First-principles data

At the r²SCAN level, a neutral vacancy on the vanadium sublattice (site 1 of 3) in V₅Cr (Cmmm, orthorhombic) (24-atom supercell) shows an average outward displacement of the defect's nearest neighbors of -0.091 Å and a max. displacement of host atoms of 0.138 Å.
At the PBEsol level, a neutral arsenic-on-gallium antisite (next to 6 Sb) in In₄Ga₃As₂Sb₅ (P1, triclinic) (28-atom supercell) shows an average outward displacement of the defect's nearest neighbors of 0.037 Å and a max. displacement of host atoms of 0.092 Å.
At the PBEsol level, a neutral C vacancy (next to 3 Cr and 3 Ti) in Ti2V2CrC5 (R3m) (40-atom cell) shows an average outward displacement of the defect's nearest neighbors of 0.098 Å and a max. displacement of host atoms of 0.144 Å.
At the r²SCAN level, a neutral phosphorus-on-aluminum antisite in InGa₂AlP₄ (P3m1, trigonal) (32-atom supercell) shows an average outward displacement of the defect's nearest neighbors of 0.001 Å and a max. displacement of host atoms of 0.167 Å.
According to r²SCAN, a neutral vacancy on the phosphorus sublattice in InAlPAs (I2₁2₁2₁, orthorhombic) (32-atom supercell) has an average outward displacement of the defect's nearest neighbors of -0.137 Å and a max. displacement of host atoms of 0.523 Å.
At the r²SCAN level, a neutral Hg-on-S antisite (next to 4 Hg) in CdHg2S3 (I-4m2) (30-atom cell) shows an average outward displacement of the defect's nearest neighbors of 0.264 Å and a max. displacement of host atoms of 0.319 Å.
According to r²SCAN, a neutral hafnium-on-tellurium antisite in HfTe (P6̄m2, hexagonal) (36-atom supercell) has an average outward displacement of the defect's nearest neighbors of -0.037 Å and a max. displacement of host atoms of 0.344 Å.
At the PBEsol level, a neutral vacancy on the hydrogen sublattice (9-fold site) in hexagonal GdH₃ (P3̄c1, trigonal) (24-atom supercell) shows an average outward displacement of the defect's nearest neighbors of -0.035 Å and a max. displacement of host atoms of 0.110 Å.
According to r²SCAN, a neutral vacancy on the calcium sublattice (site 1 of 2) in CaZnGe (P6̄m2, hexagonal) (36-atom supercell) has an average outward displacement of the defect's nearest neighbors of -0.013 Å and a max. displacement of host atoms of 0.099 Å.
At the r²SCAN level, a neutral vacancy on the germanium sublattice (site 6 of 13) in ordered Sn₀.₁₈₇₅Ge₀.₈₁₂₅ (Cm, monoclinic) (48-atom supercell) shows an average outward displacement of the defect's nearest neighbors of -0.332 Å and a max. displacement of host atoms of 0.624 Å.
According to r²SCAN, a neutral Te vacancy in Zn3S2Te (Imm2) (30-atom cell) has an average outward displacement of the defect's nearest neighbors of -0.148 Å and a max. displacement of host atoms of 0.792 Å.
According to r²SCAN, a neutral arsenic-on-aluminum antisite (site 3 of 6) in GaAl₆PAs₆ (R3m, rhombohedral) (42-atom supercell) has an average outward displacement of the defect's nearest neighbors of 0.141 Å and a max. displacement of host atoms of 0.196 Å.
According to r²SCAN, a neutral vacancy on the oxygen sublattice (6-fold site) in LaCuO₃ (Imma, orthorhombic) (40-atom supercell) has an average outward displacement of the defect's nearest neighbors of -0.083 Å and a max. displacement of host atoms of 0.247 Å.
According to r²SCAN, a neutral antimony-on-gallium antisite (site 3 of 5) in ordered Ga₀.₆₂₅Al₀.₃₇₅Sb (Cm, monoclinic) (48-atom supercell) has an average outward displacement of the defect's nearest neighbors of 0.276 Å and a max. displacement of host atoms of 0.334 Å.
At the r²SCAN level, a neutral Ti vacancy in Ti2AlC (R-3m) (28-atom cell) shows an average outward displacement of the defect's nearest neighbors of 0.091 Å and a max. displacement of host atoms of 0.092 Å.
At the r²SCAN level, a neutral Pt vacancy (14-fold site) in Pt3Ni4Ge4 (P3m1) (33-atom cell) shows an average outward displacement of the defect's nearest neighbors of -0.078 Å and a max. displacement of host atoms of 0.479 Å.
At the r²SCAN level, a neutral tin-on-silicon antisite (next to 4 Ge) in SnSi₇C₂Ge₆ (Imm2, orthorhombic) (32-atom supercell) shows an average outward displacement of the defect's nearest neighbors of 0.182 Å and a max. displacement of host atoms of 0.203 Å.
According to r²SCAN, a neutral Ni-on-Pt antisite (5-fold site) in Ca2Pt3NiGe4 (P-4m2) (30-atom cell) has an average outward displacement of the defect's nearest neighbors of -0.132 Å and a max. displacement of host atoms of 0.133 Å.
According to r²SCAN, a neutral Pt vacancy (10-fold site) in MoPt2Si3 (Pmc21) (24-atom cell) has an average outward displacement of the defect's nearest neighbors of -0.060 Å and a max. displacement of host atoms of 0.168 Å.
At the PBEsol level, a neutral vacancy on the nickel sublattice (next to 4 Mn and 8 Ni) in MnFeNi₆ (P4/mmm, tetragonal) (32-atom supercell) shows an average outward displacement of the defect's nearest neighbors of -0.022 Å and a max. displacement of host atoms of 0.082 Å.
At the r²SCAN level, a neutral silver-on-cobalt antisite in Ru₆CoAg (P4/mmm, tetragonal) (32-atom supercell) shows an average outward displacement of the defect's nearest neighbors of 0.081 Å and a max. displacement of host atoms of 0.095 Å.
According to r²SCAN, a neutral vacancy on the aluminum sublattice (site 1 of 2) in Nb₁₂Al₃Sn (Pmmm, orthorhombic) (32-atom supercell) has an average outward displacement of the defect's nearest neighbors of 0.014 Å and a max. displacement of host atoms of 0.036 Å.
At the r²SCAN level, a neutral vacancy on the molybdenum sublattice (next to 4 Ge, 8 Mo and 2 Ti) in TiMo₅Ge₂ (P4̄m2, tetragonal) (32-atom supercell) shows an average outward displacement of the defect's nearest neighbors of -0.017 Å and a max. displacement of host atoms of 0.147 Å.
At the r²SCAN level, a neutral vacancy on the copper sublattice in Rh₃Cu (C2/m, monoclinic) (32-atom supercell) shows an average outward displacement of the defect's nearest neighbors of -0.037 Å and a max. displacement of host atoms of 0.042 Å.
According to r²SCAN, a neutral vacancy on the antimony sublattice in Ba₇BiSb₂O₂ (I4/mmm, tetragonal) (24-atom supercell) has an average outward displacement of the defect's nearest neighbors of -0.057 Å and a max. displacement of host atoms of 0.434 Å.
According to r²SCAN, a neutral vacancy on the aluminum sublattice in La₅Ru₃Al₂ (I2₁3, cubic) (40-atom supercell) has an average outward displacement of the defect's nearest neighbors of 0.339 Å and a max. displacement of host atoms of 0.381 Å.
According to r²SCAN, a neutral vacancy on the yttrium sublattice (site 1 of 2) in YScN₂ (C2/m, monoclinic) (32-atom supercell) has an average outward displacement of the defect's nearest neighbors of 0.152 Å and a max. displacement of host atoms of 0.250 Å.
At the r²SCAN level, a neutral vacancy on the indium sublattice in In₄GaNAs₄ (I4̄, tetragonal) (30-atom supercell) (remark: doubtful: the result may have an error that comes from the set-up or the analysis) shows an average outward displacement of the defect's nearest neighbors of 0.308 Å.
According to r²SCAN, a neutral vacancy on the lithium sublattice (6-fold site) in Li₂CuRhO₄ (P2/m, monoclinic) (32-atom supercell) has an average outward displacement of the defect's nearest neighbors of 0.091 Å and a max. displacement of host atoms of 0.213 Å.
According to r²SCAN, a neutral Al vacancy (site 2 of 4) in TiCoAl4 (Amm2) (36-atom cell) has an average outward displacement of the defect's nearest neighbors of -0.027 Å and a max. displacement of host atoms of 0.245 Å.
According to r²SCAN, a neutral vacancy on the chromium sublattice in cubic Laves phase ZrCr₂ (24-atom supercell) has an average outward displacement of the defect's nearest neighbors of 0.009 Å and a max. displacement of host atoms of 0.082 Å.
According to r²SCAN, a neutral vacancy on the molybdenum sublattice in Mo₂RhPt (P4/mmm, tetragonal) (32-atom supercell) has an average outward displacement of the defect's nearest neighbors of -0.006 Å and a max. displacement of host atoms of 0.050 Å.